Computed values

When substitutional fluorine (F$_{\mathrm{Si}}$) in c-elemental silicon (charge-neutral, 1 unpaired spin, F relaxed off-center to an interstitial-like position next to a vacancy, 1 × 10²⁰ defects per cm³) is calculated with r2SCAN + T-matrix and Boltzmann transport (remark: this method missed its lab check; leaves out scattering by the defect's spin or reorientation; rough, as its spin state depends on the k-points; rough, as an atom is too loosely held to be harmonic), the mean defect-induced phonon scattering rate at 1 THz is 1.0 ns⁻¹, the mean defect-induced phonon scattering rate at 1.5 THz is 12 ns⁻¹, the mean defect-induced phonon scattering rate at 2 THz is 290 ns⁻¹, the mean defect-induced phonon scattering rate at 3 THz is 150 ns⁻¹, the mean defect-induced phonon scattering rate at 4 THz is 150 ns⁻¹ and the mean defect-induced phonon scattering rate at 6 THz is 180 ns⁻¹. We ran r²SCAN on a freestanding 0.54-nm-thick (100)-oriented thin film of copper [Fm-3m] (3-atomic-layer film with current flowing along [011] at 300 K) (remark: not checked against measurements) and found that its ballistic electrical conductance per unit transverse length is 8.96 G₀/nm, its ballistic conductance per unit area is 1.29 ×10¹⁵ S/m², its per-area ballistic conductance ratio (G/A)/(G/A)_bulk is 1.10 and its (σ/τ)/(σ/τ)_bulk at equal constant τ is 1.05. We ran r2SCAN+rVV10 on the reaction O-H* + HfCl4 → O-HfCl3* + HCl (first ligand exchange) on hydroxylated (111) surface of MgO with 13.1 bridging OH nm⁻² (0.91 nm² supercell) and found that its transition-state Bader charge of the reacting H atom is 0.45 e, its transition-state Bader charge of the reacting Hf atom is 2.58 e and its transition-state Bader charge of the reacting Cl atom is -0.54 e. We ran transition-state theory on HSE06-D3(BJ)//r2SCAN+rVV10 on the etch step CHF3(g) → CF2 (near the surface, with no covalent bond to it) + F (on 1 Ga) + H (on 1 N) (CHF3 breaking its C-F bond) on uncovered GaN (10-10) crystal face (cell area 0.99 nm²) (remark: not checked against measurements) and found that its common logarithm of the rate in s⁻¹ per empty site for crossing the barrier from the gas at 1 Torr and 25 °C is -0.4, its common logarithm of the rate in s⁻¹ per empty site for crossing the barrier from the gas at 1 Torr and 250 °C is 0.7, its common logarithm of the rate in s⁻¹ per empty site for crossing the barrier from the gas at 1 Torr and 600 °C is 1.6, its log10(k/s⁻¹) for barrier crossing from the adsorbed state at 25 °C is 3.0, its log10(k/s⁻¹) for barrier crossing from the adsorbed state at 250 °C is 7.2 and its log10(k/s⁻¹) for barrier crossing from the adsorbed state at 600 °C is 9.6. We ran rev-vdW-DF2 on r2SCAN+rVV10 geometries on one Sb atom on free-standing monolayer 1H-WS2 with O in place of one S of the upper face (remark: not checked against measurements; assumes that the spin changes freely) and found that its through-layer migration barrier for an atom landing on the upper face, relative to its landing site is 7.13 eV and its through-sheet diffusion barrier from below, starting at the landing site is 7.02 eV. When an O atom (bonded to C, and to Ga of the surface; accepting an H bond from O) of intact adsorbed acetylacetone (enol) on bare GaAs(110) (coverage 0.74 per nm²) is calculated with r2SCAN ΔSCF on r2SCAN+rVV10 geometries (remark: not checked against measurements), the initial-state part of the O 1s shift (relative to O bonded to C in gaseous Hacac) is 2.21 eV. We ran ωB97M-V//ωB97X-D3(BJ) on the gas-phase protolysis RhF6 + HI → RhF5I + HF (remark: this method missed its lab check on activation energies) and found that its transition-state enthalpy at 298 K (relative to the separated reactants, quartet path, step 2 of 2) is -165.2 kJ/mol. When the ligand transfer F* + SiCl4 → Cl* + SiFCl3, which hands Cl to a top Si atom (originally bonded to 3 O and 1 F) on amorphous SiO$_2$ surface with an F coverage of 4.1 nm⁻² (1.45 nm² supercell) is calculated with HSE06-D3(BJ)//r2SCAN+rVV10 (remark: r2SCAN+rVV10 missed its lab check on barriers; one patch of a glass that a learned potential made), the activation energy from the adsorbed state is 2.22 eV, the E$_{TS}$ − E$_{separated}$ reactants is 1.57 eV, the reverse activation barrier relative to the adsorbed products is 1.73 eV and the E$_a$,overall (largest rise from any state to a later one, incl. desorption) is 2.22 eV. When wurtzite ZnO with Be on 25% of the cation sites (stress-free, one quasi-random Zn36Be12O48 cell) is calculated with r2SCAN+rVV10, the mean in-plane Born effective charge of Zn (plane normal to c) is 2.03 e, the mean Z*$_∥$(Zn), parallel to c is 2.11 e, the mean in-plane Born effective charge of Be (plane normal to c) is 1.94 e, the mean Z*$_∥$(Be), parallel to c is 1.95 e, the mean in-plane Born effective charge of O (plane normal to c) is -2.01 e and the mean Z*$_∥$(O), parallel to c is -2.07 e. We ran rev-vdW-DF2 on the reaction Rh(acac)(cod)(g) + 11/2 N2H4(g) → Rh(s) + 11 HCN(g) + 2 CO(g) + 15 H2(g) (acac: acetylacetonate, cod: 1,5-cyclooctadiene) (remark: this method missed its lab check, putting depositions too far uphill) and found that its ΔE$_{el}$ for the reaction is 16.85 eV, its Gibbs free energy of reaction at 200 °C and 1 bar partial pressure of each gas is -1.94 eV, its Gibbs free energy of reaction at 300 °C and 1 bar partial pressure of each gas is -4.99 eV and its Gibbs free energy of reaction at 400 °C and 1 bar partial pressure of each gas is -8.07 eV. We ran r2SCAN+rVV10//rev-vdW-DF2 on the reaction RhCl(PF3)2* + AlI2* → Rh(PF3)2* + AlClI2* on Al/Rh-terminated RhAl(110) (remark: this method puts whole depositions too far uphill; a pose with a barely broken bond is lower) and found that its surface reaction energy ΔE, each adsorbate in its own cell is -0.87 eV. We ran HSE06//r2SCAN+rVV10 on the reaction HCl(g) → HCl(surface, split or whole) on initially bare HfO$_2$(-111) (monoclinic phase) + 5.3 HCl/nm² adsorbed (1.31 nm² supercell) (remark: not checked against measurements; a rebuilt layer, which a real surface needn't reach) and found that its mean energy of reaction for building up this coverage from zero is -1.38 eV and its average reaction energy from 3.1 per nm² to this coverage is -0.99 eV. We ran r2SCAN+rVV10 on rescaled rev-vdW-DF2 geometries on Mg-doped W(110) (one substitutional dopant, site 2.2 Å below the surface) (remark: the same calculation in rev-vdW-DF2 missed its lab check on pure metals) and found that its substitution energy of Mg for W relative to bulk Mg and bulk W is 1.45 eV and its solute segregation energy (zero at the corresponding site 4.4 Å deep, negative where this site is more stable) is 0.11 eV. When the gas-phase reaction Ru(dmp)3 → Ru(dmp)2 + dmp (dmp: 3-dimethylaminopropyl) is calculated with a collision-limit estimate on ωB97M-V//PBE0-D3(BJ) (remark: not checked against measurements), the log10 k$_∞$ (s⁻¹), upper bound, 200 °C is -1.1, the log10 k$_∞$ (s⁻¹), upper bound, 300 °C is 2.8 and the log10 k$_∞$ (s⁻¹), upper bound, 400 °C is 5.6. We ran ωB97M(2)//PBE0-D3(BJ) on the gas-phase reaction Al(N(CH3)2)2Br → Al(N(CH3)2)2 + Br (remark: not checked against measurements) and found that its 298 K enthalpy of reaction is 441.2 kJ/mol. We ran GGA-PBEsol on diffusion of the O$_{\mathrm{C}}$-V$_{\mathrm{C}}$ complex in B1 titanium(IV) carbide (path: the lowest for long-range travel) (remark: a rival form or path lies close; not checked against measurements) and found that its minimum eigenvalue of ΔP$_{ij}$ = P$_{ij}$(saddle) − ⟨P$_{ij}$(ground state)⟩, averaged over orientations, P being the elastic dipole tensor (positive for expansion) is -4.0 eV, its middle eigenvalue of ΔP = P$_{saddle}$ − ⟨P$_{ground}$ state⟩, with ⟨ ⟩ the average over orientations (positive for lattice expansion) is 4.4 eV and its ΔP$_{max}$, largest principal elastic dipole of the transition state after subtracting the orientation-averaged ground-state dipole (positive for dilatation of the crystal) is 24.5 eV. We ran RPBE//r2SCAN+rVV10 on the reaction Ru(EtCp)(dmpd) → Ru(dmpd)* + EtCp* (Ru(EtCp)(dmpd) = (2,4-dimethylpentadienyl)(ethylcyclopentadienyl)ruthenium) on bare TiN(100) (1.16 nm² cell) (remark: not checked against measurements) and found that its reaction energy with the products still adsorbed, referenced to the separated reactants is 1.91 eV. We ran r2SCAN+rVV10 on one NH3 molecule in OSG (SiCOH) with a Si-CH$_2$-Si to Si-O-Si ratio of 1:3 (Si$_{32}$C$_{16}$O$_{48}$H$_{32}$ cell) (remark: not checked against measurements; the glass is a bond-switching model) and found that its solution energy at the most stable site (relative to the free gas, negative if bound, median of 5 cells) is -0.49 eV and its median of the minimum-energy-site solution energies of 5 cells (ZPVE included, free gas as reference, negative means bound) is -0.43 eV. When the reaction [C6H6N]* + MoCl5 → Cl* + [C6H6N]MoCl4 at a full inhibitor layer of aniline (bound by aniline + OH* → C6H6N* + H2O; 2.7 per nm²), less one molecule per cell, on amorphous MoO$_3$ slab with a surface OH density of 4.1 per nm², modeling the native oxide on molybdenum (surface cell area 1.46 nm²) is calculated with HSE06-D3(BJ)//r2SCAN+rVV10 (remark: not checked against measurements; one patch of a glass that a learned potential made), the reaction energy from the separated reactants to the separated products is 0.00 eV. We ran ωB97X-D3(BJ) on the reactant complex of the gas-phase abstraction ZnCl2 + CH3 → ZnCl + CH3Cl (doublet) and found that its Zn-Cl bond length (bond that breaks during the reaction) is 2.11 Å, its Mayer bond order of the reaction's scissile Zn–Cl bond is 1.04, its carbon–chlorine distance for the bond that the reaction forms is 3.45 Å and its C-Cl Mayer bond order (bond formed by the reaction) is 0.00. We ran HSE06 on the complex formed by a nitrogen vacancy and a hydrogen interstitial (V$_{\mathrm{N}}$–H$_{\mathrm{i}}$) in beta-trisilicon tetranitride [P6$_3$/m] (charge +1, spin 1/2, on the N site with 3 Si at a mean 1.73 Å, about Cs symmetry, nucleus: N with 3 Si at 1.70 to 1.73 Å, 4.67 Å from the atom with the most spin) (remark: this charge is never the stable one) and found that its N$_p$↑ − N$_p$↓ in the atom's PAW sphere is 0.022 electrons. We ran optB88-vdW on rev-vdW-DF2 geometries on an ordered monolayer of the alcohol C18H38O (R-OH → RO* + ½ H2, R = octadecyl) on clean Ru(0001) single-crystal surface (1-molecule cell, 3.97 molecules/nm²) (remark: this kind of calculation missed its lab check; such changes were mostly too negative; noisy by about 0.05 eV) and found that its work function change upon coating is -1.91 eV. We ran ωB97M-V//PBE0-D3(BJ) on gaseous Pb(NMe2)2 and found that its ground-state spin multiplicity is 1. When a surface Al atom (bonded to 6 Ni and 3 Al, and to Cl of the adsorbate; 0.1 Å above the adsorbate-free surface's top heavy atom; one of 4 alike) beside intact adsorbed TiCl4 on NiAl(110) (clean surface) (1.08 nm⁻² coverage) is calculated with PBEsol ΔSCF on r2SCAN+rVV10 geometries (remark: its lab check passed, but had no case like this), the binding energy offset of the aluminum 2p3/2 photoemission peak from the substrate's own peak is 0.40 eV.